Computed values

formula	case	functional	remark	result
α-cristobalite SiO2(101) terminated by 4.9 non-geminal single silanol groups per nm²	reaction O-SiCl3* + NH3 → O-SiCl2(NH2)* + HCl (co-reactant's ligand exchange; following O-H* + SiCl4 → O-SiCl3* + HCl; the grafted Si is bonded to one O of the surface), periodic surface cell, 1.63 nm²	RPBE//r²SCAN+rVV10	r2SCAN+rVV10 missed its lab check on barriers	activation energy from the adsorbed state 0.67 eV; ΔE‡ measured from the infinitely separated reactants 0.31 eV; reverse barrier (from the adsorbed state) 0.42 eV; overall activation energy, largest rise from any state to a later one, with desorption included 0.67 eV
anatase polymorph of TiO2 with 1 Al and 1 P incorporated substitutionally at Ti sites for every 8 formula units	most stable of the configurations tested, unstressed P1 structure, axes as in ideal anatase with a ≤ b, single-domain constant-strain values at 0 K	DFT-LDA	the same calculation in r2SCAN+rVV10 missed its lab check	lowest principal static k-value 17.6; intermediate principal component of the diagonalized static dielectric tensor 29.8; largest eigenvalue of the static dielectric tensor 36.7
reaction of adsorbed HI with adsorbed O to give adsorbed OH and adsorbed I on the Al-terminated (110) surface of Al3Ti	-	r²SCAN+rVV10//rev-vdW-DF2	not checked against measurements	reaction energy at infinite separation of the adsorbed species -0.85 eV
Zn/Hf co-substituted wurtzite Al0.75Sc0.25N with cation-site fractions of 2.08% Zn and 2.08% Hf	zero pressure, one Al34Sc12HfZnN48 SQS	DFT (PBEsol)	not checked against measurements	a-axis lattice constant 3.237 Å; unit-cell parameter c 5.006 Å